With LAK on r²SCAN geometries, we obtain for an O atom (bonded to 1 In, 1 Ga and 1 Zn at 1.83 to 2.06 Å) in low-density a-InGaZnO$_{4}$ model with ρ = 4.75 g·cm⁻³ (defect-free, melt-quenched sample 7) (remark: such values missed their lab check; a learned potential made the glass; the sign means little, as η is near 1) a ¹⁷O quadrupolar coupling constant C_Q of 4.99 MHz.